At the PBEsol on r2SCAN geometries level, tantalum diffusion by exchange with a vacancy in niobium trialuminide (I4/mmm) (substitutional on the Al site, paired with V_Al) (remark: the same calculation in r2SCAN missed its lab check; an upper bound) shows an activation energy of diffusion at a fixed vacancy concentration of 0.84 eV.

At the r2SCAN level, vanadium diffusion by exchange with a vacancy in moly disilicide (I4/mmm) (substitutional on the Mo site, paired with V_Mo) (remark: this method missed its lab check; may not be converged with the cell's size; an upper bound) shows an activation energy of diffusion at a fixed vacancy concentration of 6.32 eV.

At the r2SCAN level, bismuth diffusion by exchange with a vacancy in zirconium disilicide (Cmcm) (Si-site substitution with a V_Si partner, c < a < b setting) (remark: this method missed its lab check) shows an activation energy of diffusion at a fixed vacancy concentration of 0.68 eV.

At the PBEsol on r2SCAN geometries level, hafnium diffusion by exchange with a vacancy in titanium monosilicide (Pnma) (substituting for Ti, with an Ti vacancy partner, cell setting b < c < a) (remark: the same calculation in r2SCAN missed its lab check) shows an activation energy of diffusion at a fixed vacancy concentration of 3.50 eV.

At the RPBE on r2SCAN geometries level, scandium diffusion by exchange with a vacancy in Al3Ru2 (I4/mmm) (substitutional on the Ru site, paired with V_Ru) (remark: the same calculation in r2SCAN missed its lab check; a structure wasn't relaxed in its final electronic state; an upper bound) shows an activation energy of diffusion at a fixed vacancy concentration of 2.48 eV.

At the r2SCAN level, potassium diffusion by exchange with a vacancy in rhodium aluminide (Pm-3m) (substitutional on the Rh site, paired with V_Rh) (remark: this method missed its lab check; may not be converged with the cell's size; an upper bound) shows an activation energy of diffusion at a fixed vacancy concentration of 3.09 eV.

According to PBEsol on r2SCAN geometries, titanium diffusion by exchange with a vacancy in niobium diboride (P6/mmm) (substitutional on the Nb site, paired with V_Nb) (remark: the same calculation in r2SCAN missed its lab check) has an activation energy of diffusion at a fixed vacancy concentration of 6.37 eV.

At the optB86b-vdW on r2SCAN geometries level, tantalum diffusion by exchange with a vacancy in trimolybdenum silicide (Pm-3n) (substitutional on the Mo site, paired with V_Mo) (remark: the same calculation in r2SCAN missed its lab check; an upper bound) shows an activation energy of diffusion at a fixed vacancy concentration of 3.08 eV.

At the r2SCAN level, osmium diffusion by exchange with a vacancy in niobium subnitride (P-31m) (substitutional on the Nb site, paired with V_Nb) (remark: this method missed its lab check) shows an activation energy of diffusion at a fixed vacancy concentration of 2.53 eV.

According to optB86b-vdW on r2SCAN geometries, Li migration by the vacancy mechanism in TaN (P-62m) (on Ta's site, paired with a vacancy of Ta) (remark: the same calculation in r2SCAN missed its lab check; may not be converged with the cell's size; a structure wasn't relaxed in its final electronic state) has an activation energy of diffusion at a fixed vacancy concentration of 4.57 eV.

At the RPBE on r2SCAN geometries level, antimony diffusion by exchange with a vacancy in AlMo3 (Pm-3n) (starting from an Sb_Mo–V_Mo pair, whose minimum-energy arrangement puts Sb on the Al sublattice) (remark: the same calculation in r2SCAN missed its lab check; an upper bound) shows an activation energy of diffusion at a fixed vacancy concentration of 1.86 eV.

According to PBEsol on r2SCAN geometries, Sc migration by the vacancy mechanism in NbN (P-6m2) (on Nb's site, paired with a vacancy of Nb) (remark: the same calculation in r2SCAN missed its lab check) has an activation energy of diffusion at a fixed vacancy concentration of 2.67 eV.

According to RPBE on r2SCAN geometries, tungsten diffusion by exchange with a vacancy in titanium trialuminide (I4/mmm) (starting from an W_Al–V_Al pair, whose minimum-energy arrangement puts W on the Ti sublattice) (remark: the same calculation in r2SCAN missed its lab check; a lower, disordered structure isn't counted; an upper bound) has an activation energy of diffusion at a fixed vacancy concentration of 0.83 eV.

According to optB86b-vdW on r2SCAN geometries, Cr migration by the vacancy mechanism in ScAl (Pm-3m) (on Sc's site, paired with a vacancy of Sc) (remark: the same calculation in r2SCAN missed its lab check; the whole cell distorts, so it may depend on the cell's size; an upper bound) has an activation energy of diffusion at a fixed vacancy concentration of 1.45 eV.

According to PBEsol on r2SCAN geometries, cadmium diffusion by exchange with a vacancy in tungsten monocarbide (P-6m2) (substitutional on the W site, paired with V_W) (remark: the same calculation in r2SCAN missed its lab check) has an activation energy of diffusion at a fixed vacancy concentration of 3.24 eV.

At the RPBE on r2SCAN geometries level, cobalt diffusion by exchange with a vacancy in nickel disilicide (Fm-3m) (starting from an Co_Si–V_Si pair, whose minimum-energy arrangement puts Co on the Ni sublattice) (remark: the same calculation in r2SCAN missed its lab check; an upper bound) shows an activation energy of diffusion at a fixed vacancy concentration of 1.43 eV.

At the r2SCAN level, silicon diffusion by exchange with a vacancy in RuTi (Pm-3m) (substitutional on the Ru site, paired with V_Ru) (remark: this method missed its lab check; a structure wasn't relaxed in its final electronic state; an upper bound) shows an activation energy of diffusion at a fixed vacancy concentration of 3.82 eV.

At the optB86b-vdW on r2SCAN geometries level, Hf migration by the vacancy mechanism in ZrC (Fm-3m) (on Zr's site, paired with a vacancy of Zr) (remark: the same calculation in r2SCAN missed its lab check; a lower resting form isn't counted; a lower path may be missing) shows an activation energy of diffusion at a fixed vacancy concentration of 4.86 eV.

At the r2SCAN level, potassium diffusion by exchange with a vacancy in iridium monosilicide (Pnma) (substitutional on the Si site, paired with a Si vacancy, b < a < c setting) (remark: this method missed its lab check; the whole cell distorts, so it may depend on the cell's size; may not be converged with the cell's size; an upper bound) shows an activation energy of diffusion at a fixed vacancy concentration of 0.24 eV.

At the optB86b-vdW on r2SCAN geometries level, Sb migration by the vacancy mechanism in Ta2N (P-31m) (on Ta's site, paired with a vacancy of Ta) (remark: the same calculation in r2SCAN missed its lab check) shows an activation energy of diffusion at a fixed vacancy concentration of 2.81 eV.

At the RPBE on r2SCAN geometries level, potassium diffusion by exchange with a vacancy in AlIr (Pm-3m) (substitutional on the Al site, paired with V_Al) (remark: the same calculation in r2SCAN missed its lab check; may not be converged with the cell's size; an upper bound) shows an activation energy of diffusion at a fixed vacancy concentration of 2.26 eV.

According to r2SCAN, gallium diffusion by exchange with a vacancy in molybdenum hemicarbide (Pbcn) (substituting for Mo, with an Mo vacancy partner, cell setting a < c < b) (remark: this method missed its lab check) has an activation energy of diffusion at a fixed vacancy concentration of 2.43 eV.

According to PBEsol on r2SCAN geometries, gallium diffusion by exchange with a vacancy in rhodium monosilicide (Pnma) (substitutional on the Si site, paired with a Si vacancy, b < a < c setting) (remark: the same calculation in r2SCAN missed its lab check) has an activation energy of diffusion at a fixed vacancy concentration of 0.84 eV.

According to RPBE on r2SCAN geometries, potassium diffusion by exchange with a vacancy in dipalladium silicide (P-62m) (substitutional on the Pd site, paired with V_Pd) (remark: the same calculation in r2SCAN missed its lab check) has an activation energy of diffusion at a fixed vacancy concentration of 0.68 eV.